{"formula": "monoclinic HfO2", "sg": "P21/c", "case": "S on O's site, on the O site with 3 Hf neighbours at a mean 2.08 Å, net spin 0 μB at charge +8 and 1 μB at charge +7", "xc": "HSE", "remark": "it has rearranged away from the named sites; the same atoms are lower as another defect; one charge is never the lowest (negative U); an unsure charge correction; such values missed their lab check", "lattice relaxation energy in charge state +8, starting from the relaxed structure of charge state +7 [eV]": 3.02, "lattice relaxation energy in charge state +7, starting from the relaxed structure of charge state +8 [eV]": 2.69}
{"formula": "GaN", "case": "Ru atom occupying a Ga lattice site (Ru(Ga)), total spin moment of 0 μB in the +1 charge state and 1 μB in the 0 charge state", "xc": "HSE", "remark": "such values missed their lab check", "lattice relaxation energy in charge state +1, starting from the relaxed structure of charge state 0 [eV]": 0.66, "S (q = +1, from the q = 0 geometry)": 13, "effective phonon energy ħΩ in charge state +1, along the +1/0 configuration coordinate [meV]": 44, "lattice relaxation energy in charge state 0, starting from the relaxed structure of charge state +1 [eV]": 0.65, "S (q = 0, from the q = +1 geometry)": 13, "effective phonon energy ħΩ in charge state 0, along the +1/0 configuration coordinate [meV]": 43}
{"formula": "α-quartz SiO2", "sg": "P3221", "case": "As on O's site, net spin 1 μB at charge 0 and 0 μB at charge -1", "xc": "DD-r2SCAN", "remark": "a lower state was found; such values missed their lab check", "lattice relaxation energy in charge state 0, starting from the relaxed structure of charge state -1 [eV]": 0.99, "S (q = 0, from the q = -1 geometry)": 18, "effective phonon energy ħΩ in charge state 0, along the 0/-1 configuration coordinate [meV]": 42, "lattice relaxation energy in charge state -1, starting from the relaxed structure of charge state 0 [eV]": 0.99, "S (q = -1, from the q = 0 geometry)": 18, "effective phonon energy ħΩ in charge state -1, along the 0/-1 configuration coordinate [meV]": 43}
{"formula": "4H-SiC", "sg": "P63mc", "case": "interstitial H atom next to a Be atom occupying a Si lattice site (H(i)–Be(Si)), Si k-site, spin moment 1 μB at q = 0, 0 μB at q = -1, not the ground-state structure at q = -1 but a metastable one", "xc": "HSE", "remark": "from an extrapolated curve; such values missed their lab check", "lattice relaxation energy in charge state 0, starting from the relaxed structure of charge state -1 [eV]": 0.25, "S (q = 0, from the q = -1 geometry)": 4.1}
{"formula": "beta-Si3N4", "sg": "P63/m", "case": "C atom occupying a N lattice site (C(N)), N sublattice position coordinated by 3 Si atoms, mean separation 1.73 Å, total spin magnetization 1 μB (charge state 0), 0 μB (charge state -1), metastable state of the -1 defect", "xc": "HSE", "remark": "such values missed their lab check", "lattice relaxation energy in charge state 0, starting from the relaxed structure of charge state -1 [eV]": 0.83, "S (q = 0, from the q = -1 geometry)": 10, "effective phonon energy ħΩ in charge state 0, along the 0/-1 configuration coordinate [meV]": 73, "lattice relaxation energy in charge state -1, starting from the relaxed structure of charge state 0 [eV]": 0.86, "S (q = -1, from the q = 0 geometry)": 10, "effective phonon energy ħΩ in charge state -1, along the 0/-1 configuration coordinate [meV]": 78}
{"formula": "monoclinic ZrO2", "case": "Ca atom occupying a Zr lattice site (Ca(Zr)), total spin moment of 0 μB in the 0 charge state and 1 μB in the -1 charge state", "xc": "HISS", "remark": "one charge is never the lowest (negative U); from an extrapolated curve; such values missed their lab check", "lattice relaxation energy in charge state 0, starting from the relaxed structure of charge state -1 [eV]": 3.66}
{"formula": "Si", "case": "substitutional Sb dopant next to a substitutional Au dopant (Sb(Si)–Au(Si)), total spin moment of 1 μB in the +1 charge state and 2 μB in the 0 charge state", "xc": "HSE", "remark": "the spin is unsure; such values missed their lab check", "lattice relaxation energy in charge state +1, starting from the relaxed structure of charge state 0 [eV]": 0.11, "S (q = +1, from the q = 0 geometry)": 6.9, "effective phonon energy ħΩ in charge state +1, along the +1/0 configuration coordinate [meV]": 16, "lattice relaxation energy in charge state 0, starting from the relaxed structure of charge state +1 [eV]": 0.12, "S (q = 0, from the q = +1 geometry)": 7.4, "effective phonon energy ħΩ in charge state 0, along the +1/0 configuration coordinate [meV]": 17}
{"formula": "alpha-Al2O3", "case": "Ir atom occupying an Al lattice site (Ir(Al)), total spin moment of 1 μB in the -3 charge state and 0 μB in the -4 charge state", "xc": "HISS", "remark": "one charge is never the lowest (negative U); an unsure charge correction; such values missed their lab check", "lattice relaxation energy in charge state -3, starting from the relaxed structure of charge state -4 [eV]": 2.07, "lattice relaxation energy in charge state -4, starting from the relaxed structure of charge state -3 [eV]": 1.97}
{"formula": "Ge", "case": "substitutional Mn dopant (Mn(Ge)), total spin moment of 4 μB in the -1 charge state and 5 μB in the -2 charge state", "xc": "r²SCAN", "remark": "such values missed their lab check", "lattice relaxation energy in charge state -1, starting from the relaxed structure of charge state -2 [eV]": 0.03, "S (q = -1, from the q = -2 geometry)": 3.2, "effective phonon energy ħΩ in charge state -1, along the -1/-2 configuration coordinate [meV]": 10, "lattice relaxation energy in charge state -2, starting from the relaxed structure of charge state -1 [eV]": 0.05, "S (q = -2, from the q = -1 geometry)": 4.0, "effective phonon energy ħΩ in charge state -2, along the -1/-2 configuration coordinate [meV]": 11}
{"formula": "monoclinic Ga2O3", "case": "O vacancy (V(O)), O sublattice position coordinated by 3 Ga atoms, mean separation 1.91 Å, total spin magnetization 1 μB (charge state +1), 0 μB (charge state 0), metastable state of the 0 defect", "xc": "HSE", "remark": "one charge is never the lowest (negative U); such values missed their lab check", "lattice relaxation energy in charge state +1, starting from the relaxed structure of charge state 0 [eV]": 1.37, "S (q = +1, from the q = 0 geometry)": 49, "effective phonon energy ħΩ in charge state +1, along the +1/0 configuration coordinate [meV]": 24, "lattice relaxation energy in charge state 0, starting from the relaxed structure of charge state +1 [eV]": 1.21, "S (q = 0, from the q = +1 geometry)": 40, "effective phonon energy ħΩ in charge state 0, along the +1/0 configuration coordinate [meV]": 25}
{"formula": "GaP", "case": "O atom occupying a P lattice site (O(P)), total spin moment of 1 μB in the 0 charge state and 0 μB in the -1 charge state", "xc": "DD-r2SCAN", "remark": "such values missed their lab check", "lattice relaxation energy in charge state 0, starting from the relaxed structure of charge state -1 [eV]": 1.06, "lattice relaxation energy in charge state -1, starting from the relaxed structure of charge state 0 [eV]": 0.47}
{"formula": "InGaZnO4", "sg": "P2/m", "case": "interstitial H atom next to the Ga vacancy (H(i)–V(Ga)), no cation disorder, net spin moment per supercell 1 μB in charge state -1 and 0 μB in charge state -2", "xc": "HSE", "remark": "one charge is never the lowest (negative U); such values missed their lab check", "lattice relaxation energy in charge state -1, starting from the relaxed structure of charge state -2 [eV]": 0.74, "S (q = -1, from the q = -2 geometry)": 26, "effective phonon energy ħΩ in charge state -1, along the -1/-2 configuration coordinate [meV]": 21, "lattice relaxation energy in charge state -2, starting from the relaxed structure of charge state -1 [eV]": 1.16, "S (q = -2, from the q = -1 geometry)": 36, "effective phonon energy ħΩ in charge state -2, along the -1/-2 configuration coordinate [meV]": 28}